Calculated properties

At the r2SCAN level, cubic perovskite cesium strontium trifluoride shows a mean Bader charge (Cs) of 0.91 e, a mean Bader charge (Sr) of 1.69 e and a mean Bader charge (F) of -0.87 e.

According to r2SCAN, Mn$_{4}$Cu$_{2}$Ga$_{3}$ [P-6m2, #187] has a mean Bader charge (Mn) of 0.42 e, a mean Bader charge (Cu) of -0.39 e and a mean Bader charge (Ga) of -0.30 e.

According to r2SCAN, Pd$_{5}$AuSn$_{3}$ [P6$_{3}$/mcm, #193] has a mean Bader charge (Pd) of -0.38 e, a mean Bader charge (Au) of -0.28 e and a mean Bader charge (Sn) of 0.73 e.

At the r2SCAN level, eta-Nb$_{3}$Fe$_{3}$N shows a mean Bader charge (Nb) of 1.00 e, a mean Bader charge (Fe) of -0.40 e and a mean Bader charge (N) of -1.79 e.

At the r2SCAN+rVV10 level, Tl2PmTbSe4 [P2/m] shows a mean Bader charge (Tl) of 0.57 e, a mean Bader charge (Pm) of 1.85 e, a mean Bader charge (Tb) of 1.87 e and a mean Bader charge (Se) of -1.22 e.

At the r2SCAN level, TiCrB [C2/m, #12] shows a mean Bader charge (Ti) of 1.36 e, a mean Bader charge (Cr) of -0.03 e and a mean Bader charge (B) of -1.33 e.

At the r2SCAN+rVV10 level, CsAgCl$_{2}$ [P4/nmm, #129] shows a mean Bader charge (Cs) of 0.86 e, a mean Bader charge (Ag) of 0.55 e and a mean Bader charge (Cl) of -0.71 e.

At the r2SCAN+U level, Mn$_{2}$O$_{3}$ (dimanganese trioxide) [P-1, #2] shows a mean Bader charge (Mn) of 1.81 e and a mean Bader charge (O) of -1.21 e.

According to r2SCAN, BaCa2Ag9 [R-3m] has a mean Bader charge (Ba) of 1.26 e, a mean Bader charge (Ca) of 1.38 e and a mean Bader charge (Ag) of -0.45 e.

According to r2SCAN, Al$_{5}$Se$_{8}$ [F-43m, #216] has a mean Bader charge (Al) of 2.23 e and a mean Bader charge (Se) of -1.39 e.

According to r2SCAN, Sc2NiIr [Fm-3m] has a mean Bader charge (Sc) of 1.57 e, a mean Bader charge (Ni) of -0.91 e and a mean Bader charge (Ir) of -2.22 e.

According to r2SCAN, BaSr$_{4}$Tl$_{5}$ [P4/mmm, #123] has a mean Bader charge (Ba) of 1.15 e, a mean Bader charge (Sr) of 1.31 e and a mean Bader charge (Tl) of -1.28 e.

According to r2SCAN, MgMn$_{6}$Sn$_{6}$ [P6/mmm, #191] has a mean Bader charge (Mg) of 1.55 e, a mean Bader charge (Mn) of 0.29 e and a mean Bader charge (Sn) of -0.55 e.

At the r2SCAN level, MnIrPt$_{6}$ [C2/m, #12] shows a mean Bader charge (Mn) of 1.11 e, a mean Bader charge (Ir) of 0.16 e and a mean Bader charge (Pt) of -0.21 e.

At the r2SCAN+U+rVV10 level, MnV$_{2}$Br$_{6}$ [C2/m, #12] shows a mean Bader charge (Mn) of 1.35 e, a mean Bader charge (V) of 1.34 e and a mean Bader charge (Br) of -0.67 e.

According to r2SCAN, La$_{2}$RhSi$_{3}$ [P6/mmm, #191] has a mean Bader charge (La) of 1.52 e, a mean Bader charge (Rh) of -1.26 e and a mean Bader charge (Si) of -0.60 e.

According to r2SCAN, Fe$_{2}$Rh$_{3}$ [I4/mmm, #139] has a mean Bader charge (Fe) of 0.72 e and a mean Bader charge (Rh) of -0.48 e.

According to r2SCAN+rVV10, CsAg$_{2}$Br$_{2}$F [P2$_{1}$/m, #11] has a mean Bader charge (Cs) of 0.83 e, a mean Bader charge (Ag) of 0.57 e, a mean Bader charge (Br) of -0.60 e and a mean Bader charge (F) of -0.78 e.

At the r2SCAN level, ZrNbO$_{4}$F [P222$_{1}$, #17] shows a mean Bader charge (Zr) of 2.77 e, a mean Bader charge (Nb) of 2.87 e, a mean Bader charge (O) of -1.22 e and a mean Bader charge (F) of -0.77 e.

At the r2SCAN level, Mn$_{3}$Co$_{8}$Si$_{5}$ [Pm-3m, #221] shows a mean Bader charge (Mn) of 0.64 e, a mean Bader charge (Co) of -0.42 e and a mean Bader charge (Si) of 0.28 e.

According to r2SCAN, Rb$_{2}$RaTa$_{2}$O$_{7}$ [I4/mmm, #139] has a mean Bader charge (Rb) of 0.85 e, a mean Bader charge (Ra) of 1.61 e, a mean Bader charge (Ta) of 2.96 e and a mean Bader charge (O) of -1.32 e.

At the r2SCAN+rVV10 level, YPtBi (yttrium platinum bismuth) [F-43m, #216] shows a mean Bader charge (Y) of 1.75 e, a mean Bader charge (Pt) of -1.55 e and a mean Bader charge (Bi) of -0.20 e.

At the r2SCAN level, Li$_{3}$Nd$_{2}$PmSe$_{6}$ [C2/m, #12] shows a mean Bader charge (Li) of 0.91 e, a mean Bader charge (Nd) of 1.87 e, a mean Bader charge (Pm) of 1.87 e and a mean Bader charge (Se) of -1.39 e.

According to r2SCAN, Cs$_{2}$RbGaF$_{6}$ [Fm-3m, #225] has a mean Bader charge (Cs) of 0.92 e, a mean Bader charge (Rb) of 0.90 e, a mean Bader charge (Ga) of 2.18 e and a mean Bader charge (F) of -0.82 e.

At the r2SCAN level, LaMg2Ag2Sn2 [R-3m] shows a mean Bader charge (La) of 1.43 e, a mean Bader charge (Mg) of 1.53 e, a mean Bader charge (Ag) of -1.07 e and a mean Bader charge (Sn) of -1.18 e.

According to r2SCAN, Cu$_{15}$Ga [P4/mmm, #123] has a mean Bader charge (Cu) of -0.02 e and a mean Bader charge (Ga) of 0.26 e.

At the r2SCAN level, GeIrTe [P2$_{1}$, #4] shows a mean Bader charge (Ge) of 0.48 e, a mean Bader charge (Ir) of -0.62 e and a mean Bader charge (Te) of 0.14 e.

According to r2SCAN, Rb$_{4}$Tc$_{6}$S$_{13}$ [C2/c, #15] has a mean Bader charge (Rb) of 0.84 e, a mean Bader charge (Tc) of 0.92 e and a mean Bader charge (S) of -0.68 e.

At the r2SCAN level, Mg6In5Ga [Cmmm] shows a mean Bader charge (Mg) of 1.45 e, a mean Bader charge (In) of -1.45 e and a mean Bader charge (Ga) of -1.42 e.

According to r2SCAN, Na2Si3P3 [C2/m] has a mean Bader charge (Na) of 0.84 e, a mean Bader charge (Si) of 1.17 e and a mean Bader charge (P) of -1.74 e.

According to r2SCAN+rVV10, La$_{6}$FeAs$_{2}$ [P-62m, #189] has a mean Bader charge (La) of 0.85 e, a mean Bader charge (Fe) of -1.47 e and a mean Bader charge (As) of -1.81 e.

At the r2SCAN level, BaAu$_{3}$In$_{4}$ [P4/mmm, #123] shows a mean Bader charge (Ba) of 1.35 e, a mean Bader charge (Au) of -1.05 e and a mean Bader charge (In) of 0.45 e.